r²SCAN run on CsHSe(010) surface [P2_1/m, #11], 11.1 Å slab finished: EA = 1.24 eV
r²SCAN run on Ga8Te3Se5, two-dimensional structure (remark: doubtful) finished: EA = 3.91 eV
r²SCAN run on Sr5CaO6 [C2/m], (010) surface, 16.1 Å film finished: EA = 0.93 eV
HSE run on Pb4SSeTe2(010) surface [C2/m, #12], 11.0 Å slab finished: EA = 4.10 eV
DFT-LDA run on In2SSe2, Te-on-Se substitution (site 1 of 2) in a sheet, 1/8 substitution finished: EA = 4.93 eV
r²SCAN run on InAl2B2As5 [R3m], (11-20) surface, 3.8 Å film finished: EA = 3.93 eV
GGA-PBEsol run on Ba2Si(010) surface [Pnma, #62], 13.2 Å slab finished: EA = 2.22 eV
GGA-PBEsol run on WMoSSe3, sheet (remark: doubtful) finished: EA = 3.88 eV
GGA-PBEsol run on Rb2KOCl(100) surface [Cmcm, #63], 8.2 Å slab finished: EA = 1.32 eV
HSE03 run on Na2Tl3Br5(100) surface [C2/m, #12], 12.7 Å slab finished: EA = 2.73 eV
HISS run on HfSnSSe3, neutral Se-site vacancy (site 3 of 3) in a sheet, 24-atom supercell (remark: doubtful) finished: EA = 5.05 eV
rev-vdW-DF2 run on Hf3S4Se2 [P31m, #157], two-dimensional structure, layer number N = 1 (remark: doubtful) finished: EA = 5.20 eV